DFT results

DFT-HSE06 gives an O vacancy holding one H in amorphous In-Sb oxide (In:Sb = 5:1) (remark: a learned potential made the glass; not checked against measurements; leaves out levels buried in the valence band; some of its traps are shallow in r2SCAN, and may ionise in a larger cell) a σ(occupied KS defect level) over sites, q = -1 of 0.27 eV.